First-principles data

TiP3N6 (Pnnm) / r2SCAN+rVV10 / theoretical min. direct gap 0.62 eV
TcFeLaNaO6 (P2_1/m) / r2SCAN+U / net magnetic moment μ 0.0 μB per atom